First-principles data

CaMg₄Cu₂ in Cmmm by r²SCAN → unscreened plasma energy of free electrons 6.76 eV, least unscreened plasma energy over polarisations 6.59 eV, lowest plasmon 10.57 eV, plasmonic quality −ε1/ε2 at 633 nm 2.0, sunlight absorbed by an opaque piece 16 %, daylight through a 10 nm film 38 %
SmZnGa in P6₃/mmc by r²SCAN → unscreened plasma energy of free electrons 3.52 eV, least unscreened plasma energy over polarisations 2.28 eV, lowest plasmon 13.48 eV, plasmonic quality −ε1/ε2 at 633 nm 0.14, sunlight absorbed by an opaque piece 46 %, daylight through a 10 nm film 39 %
Zr₆MnAu₂ in P-62m by r²SCAN → unscreened plasma energy of free electrons 2.99 eV, least unscreened plasma energy over polarisations 2.21 eV, lowest plasmon 15.00 eV, plasmonic quality −ε1/ε2 at 633 nm 0.13, sunlight absorbed by an opaque piece 39 %, daylight through a 10 nm film 27 %
Nb₄SiB in P4/mcc by r²SCAN → unscreened plasma energy of free electrons 3.62 eV, least unscreened plasma energy over polarisations 3.16 eV, lowest plasmon 20.81 eV, sunlight absorbed by an opaque piece 41 %, daylight through a 10 nm film 17 %, width of hyperbolic range 0.00 eV
BaMg₂Zn₂Sn₂ in R-3m by r²SCAN → unscreened plasma energy of free electrons 3.36 eV, least unscreened plasma energy over polarisations 2.58 eV, lowest plasmon 11.15 eV, interband onset 0.32 eV, sunlight absorbed by an opaque piece 44 %, daylight through a 10 nm film 14 %
DyPtGe₂ in Immm by r²SCAN → unscreened plasma energy of free electrons 3.49 eV, least unscreened plasma energy over polarisations 2.47 eV, lowest plasmon 16.74 eV, sunlight absorbed by an opaque piece 49 %, daylight through a 10 nm film 25 %, width of hyperbolic range 0.00 eV
Y2Pt5Ga4 in Fmmm by r²SCAN → unscreened plasma energy of free electrons 4.12 eV, least unscreened plasma energy over polarisations 2.49 eV, lowest plasmon 13.70 eV, plasmonic quality −ε1/ε2 at 633 nm 0.13, sunlight absorbed by an opaque piece 42 %, daylight through a 10 nm film 35 %
Sr2Cu4AuSb3 in P-4m2 by r²SCAN → unscreened plasma energy of free electrons 3.84 eV, least unscreened plasma energy over polarisations 2.14 eV, lowest plasmon 12.87 eV, sunlight absorbed by an opaque piece 50 %, daylight through a 10 nm film 36 %, width of hyperbolic range 0.12 eV
Sr₂GaSi in Amm2 by r²SCAN → unscreened plasma energy of free electrons 2.18 eV, least unscreened plasma energy over polarisations 0.98 eV, lowest plasmon 11.67 eV, interband onset 0.39 eV, sunlight absorbed by an opaque piece 58 %, daylight through a 10 nm film 32 %
Mg₂PdZn₂ in C2/c by r²SCAN → unscreened plasma energy of free electrons 6.44 eV, least unscreened plasma energy over polarisations 5.78 eV, lowest plasmon 11.77 eV, plasmonic quality −ε1/ε2 at 633 nm 1.2, sunlight absorbed by an opaque piece 23 %, daylight through a 10 nm film 29 %
LiTmSn in P6₃mc by r²SCAN → unscreened plasma energy of free electrons 1.99 eV, least unscreened plasma energy over polarisations 1.79 eV, lowest plasmon 13.58 eV, sunlight absorbed by an opaque piece 52 %, daylight through a 10 nm film 26 %, width of hyperbolic range 0.00 eV
Y₂HfTaN₄ in P2/m by r²SCAN → unscreened plasma energy of free electrons 5.71 eV, least unscreened plasma energy over polarisations 5.36 eV, lowest plasmon 2.83 eV, width of clear window above plasmon 0.00 eV, plasmonic quality −ε1/ε2 at 633 nm 2.6, sunlight absorbed by an opaque piece 27 %
LaNiP2 in I-4m2 by r²SCAN → unscreened plasma energy of free electrons 4.01 eV, least unscreened plasma energy over polarisations 3.81 eV, lowest plasmon 15.93 eV, sunlight absorbed by an opaque piece 54 %, daylight through a 10 nm film 37 %, width of hyperbolic range 0.00 eV
Ca₂LaZn₄Si₄ in Immm by r²SCAN → unscreened plasma energy of free electrons 3.25 eV, least unscreened plasma energy over polarisations 2.06 eV, lowest plasmon 14.32 eV, sunlight absorbed by an opaque piece 52 %, daylight through a 10 nm film 27 %, width of hyperbolic range 0.00 eV
Pt₆CuAl₅ in Immm by r²SCAN → unscreened plasma energy of free electrons 5.59 eV, least unscreened plasma energy over polarisations 4.87 eV, lowest plasmon 19.77 eV, plasmonic quality −ε1/ε2 at 633 nm 0.17, sunlight absorbed by an opaque piece 38 %, daylight through a 10 nm film 37 %
Ba₂Ir₃Al₉ in Cmcm by r²SCAN → unscreened plasma energy of free electrons 3.05 eV, least unscreened plasma energy over polarisations 1.21 eV, lowest plasmon 13.95 eV, sunlight absorbed by an opaque piece 51 %, daylight through a 10 nm film 24 %, width of hyperbolic range 0.02 eV
VAuGa in P4/nmm by r²SCAN → unscreened plasma energy of free electrons 3.70 eV, least unscreened plasma energy over polarisations 1.35 eV, lowest plasmon 13.45 eV, sunlight absorbed by an opaque piece 44 %, daylight through a 10 nm film 17 %, width of hyperbolic range 0.07 eV
Mg₃AgAu in Pm-3m by r²SCAN → unscreened plasma energy of free electrons 6.85 eV, lowest plasmon 8.30 eV, plasmonic quality −ε1/ε2 at 633 nm 2.5, sunlight absorbed by an opaque piece 17 %, daylight through a 10 nm film 32 %, mean interband ε2 from 800 to 2500 nm 43
Ir in P42/mnm by r²SCAN → unscreened plasma energy of free electrons 6.62 eV, least unscreened plasma energy over polarisations 6.15 eV, lowest plasmon 8.23 eV, plasmonic quality −ε1/ε2 at 633 nm 0.47, sunlight absorbed by an opaque piece 25 %, daylight through a 10 nm film 9 %
TiPd₂Pt₃ in Cmmm by r²SCAN → unscreened plasma energy of free electrons 4.86 eV, least unscreened plasma energy over polarisations 4.39 eV, lowest plasmon 21.84 eV, sunlight absorbed by an opaque piece 34 %, daylight through a 10 nm film 11 %, width of hyperbolic range 0.00 eV
MgAgInGa in R3m by r²SCAN → unscreened plasma energy of free electrons 6.23 eV, least unscreened plasma energy over polarisations 5.20 eV, lowest plasmon 11.56 eV, plasmonic quality −ε1/ε2 at 633 nm 0.18, sunlight absorbed by an opaque piece 31 %, daylight through a 10 nm film 13 %
NiIrZn in C2/m by r²SCAN → unscreened plasma energy of free electrons 4.05 eV, least unscreened plasma energy over polarisations 3.60 eV, lowest plasmon 16.03 eV, plasmonic quality −ε1/ε2 at 633 nm 0.38, sunlight absorbed by an opaque piece 34 %, daylight through a 10 nm film 20 %
Mg₅Au₄Zn in P4/mmm by r²SCAN → unscreened plasma energy of free electrons 8.07 eV, least unscreened plasma energy over polarisations 7.72 eV, lowest plasmon 8.42 eV, plasmonic quality −ε1/ε2 at 633 nm 2.5, sunlight absorbed by an opaque piece 13 %, daylight through a 10 nm film 23 %
Y₂Ni₄CuSb₃ in P-4m2 by r²SCAN → unscreened plasma energy of free electrons 3.64 eV, least unscreened plasma energy over polarisations 2.64 eV, lowest plasmon 15.56 eV, sunlight absorbed by an opaque piece 47 %, daylight through a 10 nm film 38 %, width of hyperbolic range 0.00 eV